Computed values

gaseous MgCp(NHtBu), name: (tert-butylamido)(cyclopentadienyl)magnesium by ωB97X-D3(BJ) -> central atom–ligand distance d(Mg–C) 2.313 Å, distance between the magnesium and nitrogen atoms 1.897 Å, Cp–Mg–N bond angle 177 °